Computed values

Within HISS, an interfacial N-vacancy–F complex in the coherently strained Al<sub>0.25</sub>Ga<sub>0.75</sub>N/GaN(0001) heterostructure (1.6 Å into the Al0.25Ga0.75N from interface 2, the N face, (000-1), of GaN against Al0.25Ga0.75N) (remark: one site in one model; not checked against measurements) is found to have an E<sub>b</sub>(F) at constant q = +2 (vs. free F atom, E<sub>b</sub> > 0 means bound) of 6.88 eV, an E<sub>b</sub>(F) at constant q = +1 (vs. free F atom, E<sub>b</sub> > 0 means bound) of 4.46 eV, an E<sub>b</sub>(F) at constant q = 0 (vs. free F atom, E<sub>b</sub> > 0 means bound) of 5.31 eV, an energy gain upon attaching an isolated fluorine atom with the electron chemical potential at the VBM of GaN of 5.98 eV, a binding energy with respect to free atomic fluorine for a mid-gap Fermi level in GaN (positive means favourable) of 5.68 eV and a binding energy with respect to free atomic fluorine for a Fermi level at the GaN conduction-band edge (positive means favourable) of 5.03 eV.
Within ωB97M-V/SMD//B3LYP-D4, Int2 of Si-Ge bond oxidation by H<sub>2</sub>SO<sub>5</sub>(aq) in SiH(GeH<sub>3</sub>)(OH)-GeH<sub>3</sub>, a cluster model of SiGe (3 further explicit waters, etchant at 1 mol/L, its parts already together, multistep oxidation; at this point: adduct) is found to have a Si(central)–Ge(leaving) Wiberg index of 0.96, a partial charge on the central Si from IAO population analysis of 0.68 e and a leaving-germanium IAO charge of 0.23 e.
Within r²SCAN+rVV10, the reaction TiCl4 → TiCl3* + Cl* (dissociative adsorption) on clean nickel (111) surface (0.83 nm² cell) (remark: this method missed its lab check on barriers) is found to have a barrier height referenced to the adsorbed state of 0.27 eV, a ΔE<sub>TS</sub> with reactants at infinite separation as reference of -2.43 eV, a reverse activation energy from an intermediate of 0.32 eV and an energetic span δE, max(E<sub>j</sub> − E<sub>i</sub>) with state j after state i of 0.27 eV.
The reaction Si-C + CH3OH → Si-OCH3 + H-C of one molecule with one Si-C bond in amorphous hydrogenated silicon carbide (a-SiC:H) containing 42 at.% hydrogen (Si<sub>40</sub>C<sub>44</sub>H<sub>60</sub> model) (at one 1.89 Å bond picked for a low product, with the attacked Si bonded to 4 C, and the leaving C to 1 H and 3 Si at angles of 84°, 113° and 116° to the bond, at the transition state) was studied in r²SCAN+rVV10 (remark: the glass is a bond-switching model), where its Bader charge on Si at the site of attack equals 2.71 e, its Bader charge q(C) of the leaving atom equals -1.83 e, its AIM charge on the oxygen atom from the reactant molecule equals -1.30 e and its Bader charge of the transferred hydrogen equals 0.63 e.
Within r²SCAN+rVV10, Sr,Ta-codoped polar orthorhombic HfO<sub>2</sub> (Pca2₁) with 3.12% Sr and 6.25% Ta on the cation sites (stress-free, one quasi-random Hf29Ta2SrO64 cell, uniform polarization reversal with oxygen crossing the cation planes, through Pbcm) is found to have a volume per cation at the transition state of 32.59 Å³ and a calculated energy gap (at the transition state) of 4.20 eV.
An O atom (bonded to 1 In and 2 Ga at 1.83 to 2.03 Å) in amorphous In-Ga oxide (In:Ga = 1:2) (defect-free, quenched sample 4) was studied in LAK on r²SCAN geometries (remark: such values missed their lab check; a learned potential made the glass), where its electric quadrupole coupling constant C_Q of the O-17 nucleus equals 4.92 MHz.
The band of the antisymmetric Si-Cl stretch of Cl bonded to Si (3 modes per cell) at the reacting site before the step O-Si(SiCl3)Cl2* + H2O → O-Si(SiCl3)Cl(OH)* + HCl (earlier: Si2Cl6 binds at O-H and loses Cl as HCl; SiCl3 = trichlorosilyl) on amorphous InGaZnO4 with 6.9 OH per nm² (1.2 nm² cell) was studied in r²SCAN+rVV10 (remark: such values missed their lab check in r2SCAN+rVV10; one small patch, and a learned potential made the glass), where its harmonic freq. (intensity-weighted avg.) equals 568 1/cm and its ν̃_harm with H replaced by ²H equals 566 1/cm.
Within r2SCAN meta-GGA, an In atom (with a share of the trapped electrons; neighbours O at 2.19, 2.27, 2.28 and 2.29 Å; nearest metal Zn at 2.55 Å; 2.57 Å from the defect) at interstitial H (charge -1; as a hydroxyl; nearest metals In at 2.6 Å, Zn at 2.7 Å, In at 2.7 Å, Zn at 2.9 Å and Zn at 2.9 Å) in amorphous In-Zn-O with In:Zn = 1:3 (remark: not checked against measurements; a learned potential made the glass; it may ionize in a larger cell; metals trap two of the electrons, and in HSE06 such forms are almost never as stable as charge +1; includes a lasting rearrangement of the glass; without the cell's charged background, about 0.2 eV higher per unit of positive charge; with the core hole its sign may differ) is found to have an In 1s XPS binding energy shift (initial-state approximation) referenced to the mean of all In sites in the defect-free film of 0.21 eV and an initial-state In 1s core-level shift (CLS) from the same atom's binding energy in the pristine structure of 0.06 eV.
Within PBEsol on HSE06 geometries, Al on Zr's site next to W on Hf's site in HfZrO4 (space group Pc) (polar orthorhombic phase, Hf and Zr in alternate (001) planes, charge -3, spin 1, about C1 symmetry, nucleus: Al with 6 O at 1.83 to 2.09 Å, part of the defect, 3.66 Å from the atom with the most spin) (remark: the isotropic part lacks core polarization) is found to have a ²⁷Al isotropic hyperfine coupling constant of 18.2 MHz and a ²⁷Al anisotropic hyperfine constant b (A∥ = a + 2b) of 0.91 MHz.
Within binary-encounter-Bethe (BEB) theory on G0W0 levels//ωB97X-D3(BJ), gaseous SF (name: sulfur monofluoride) (remark: this method missed its lab check) is found to have a σ<sub>max</sub> (total electron-impact ionization) of 4.53 Å².
An O atom (bonded to 2 In and 1 Ga; 3.13 Å from the defect) at an O vacancy (charge +2; the missing O was bonded to 3 Ga; nearest metals Ga at 2.2 Å, Ga at 2.5 Å, Ga at 2.6 Å, Ga at 2.8 Å and Ga at 3.1 Å) in amorphous In-Ga-O with In:Ga = 2:1 was studied in r2SCAN meta-GGA (remark: such values missed their lab check; a learned potential made the glass; the structure isn't a minimum in HSE06), where its electric quadrupole coupling constant C_Q of the O-17 nucleus equals 3.46 MHz and its quadrupole asymmetry parameter η equals 0.49.
Within HSE06 hybrid DFT, Cr<sub>Ge</sub> in germanium (at the measured lattice, charge 0, spin 1, about Td symmetry, nucleus: Ge with 4 Ge at 2.45 Å, 6.21 Å from the atom with the most spin, mean of 12 alike) (remark: may be spin-contaminated; the isotropic part lacks core polarization) is found to have a ⁷³Ge A-tensor principal component with the smallest absolute value of 1.51 MHz, an intermediate-magnitude principal value of the ⁷³Ge hyperfine tensor of 1.58 MHz and a principal ⁷³Ge HFCC of greatest magnitude of 3.29 MHz.